Computed values

Q: What does HSE06-D3(BJ) on r2SCAN+rVV10 geometries give for one H2O molecule on free-standing graphene with a six-atom hole (one ring) whose 6 rim atoms are replaced by N (remark: r2SCAN+rVV10 missed its lab check on the few such cases measured; partly strain, at r2SCAN+rVV10's lattice constant)?
A: The ΔE‡ for passage through the sheet from the physisorption well is 0.48 eV.

Task: estimate the r2SCAN-D4//ωB97X-D3(BJ) result for the gas-phase dissociative ionization e⁻ + Mo(O)Me → MoO⁺ + CH3 + 2 e⁻ (remark: not checked against measurements; a ground state's spin is unsure).
Answer: thermochemical onset at 0 K 10.37 eV

Task: estimate the r2SCAN on HSE06 geometries result for a pair made of a nitrogen-on-oxygen substitution and a nitrogen-on-oxygen substitution in monoclinic hafnium oxide (charge +2, spin 1, on the O site with 3 Hf at a mean 2.08 Å and the O site with 3 Hf at a mean 2.08 Å, about C1 symmetry, nucleus: O with 4 Hf at 2.15 to 2.25 Å, 2.84 Å from the atom with the most spin).
Answer: net unpaired spin inside the atomic Voronoi polyhedron 0.025 electrons

Q: What does HSE06 (partly with r2SCAN force constants) + T-matrix and Boltzmann transport give for a silicon-on-nitrogen substitution in AlN (aluminum nitride) (defect charge -1, conc. 1E20 cm-3, w/o free-carrier scattering, directional avg.) (remark: the same calculation in r2SCAN missed its lab check on dopants that give free carriers; the defect's scattering is probably a little low; the change in the bonds probably reaches beyond the atoms calculated)?
A: The lattice contribution to the thermal conductivity at 200 K is 211 W/m-K, the lattice contribution to the thermal conductivity at 400 K is 111 W/m-K and the lattice contribution to the thermal conductivity at 600 K is 78.9 W/m-K.

Q: What does DD-RSH-CAM give for As on O's site in ZrO2 in P42/nmc?
A: The nearest-neighbour distance dNN of As (neighbour: O), charge +7 is 1.77 angstrom, the displacement of As from the lattice site in charge state +7 is 1.67 angstrom, the nearest-neighbour distance dNN of As (neighbour: O), charge +1 is 1.88 angstrom, the displacement of As from the lattice site in charge state +1 is 0.42 angstrom, the nearest-neighbour distance dNN of As (neighbour: Zr), charge -1 is 2.46 angstrom and the displacement of As from the lattice site in charge state -1 is 0.39 angstrom.

Q: What does HSE06 give for an O vacancy with 2 H added, near the interface between amorphous SiO2 and the amorphous InGaZnO4 beneath it (model 2) (a-InGaZnO4 side of interface 1, d = 6.6 Å) (remark: one site in one model; a nearby site is lower; a lower state of another sort isn't counted; a lower structure may be missing; the passivant doesn't stay bonded at the defect; includes a wider rearrangement of the stack; an unsure charge correction; not checked against measurements)?
A: The passivation reaction energy referenced to H2 molecules, with the Fermi level at mid-gap of amorphous InGaZnO4 (negative = exothermic) is -6.82 eV.

Q: What does r²SCAN give for single hydrogen atom at an oxygen vacancy site in a-InGaZnO4 (charge: -1, H–In bonds: 1.83 Å and 2.15 Å, nearest O to H: 2.47 Å) (remark: a learned potential made the glass; this method's wavenumbers just missed their lab check)?
A: The highest H vibrational frequency in the harmonic approximation is 1430 cm⁻¹ and the net Bader charge of H is -0.49 e.

Q: What does r2SCAN on HSE06 geometries give for aluminum at an interstitial site in Si (silicon) (charge +2, spin 1/2, about Td symmetry, nucleus: Si with 4 Si at 2.36 to 2.43 Å and 1 Al at 2.77 Å, 2.77 Å from the atom with the most spin, mean of 6 alike) (remark: the isotropic part lacks core polarization)?
A: The isotropic ²⁹Si hyperfine parameter A_iso is -23.2 MHz and the anisotropic ²⁹Si hyperfine constant b (A∥ = a + 2b) is -0.65 MHz.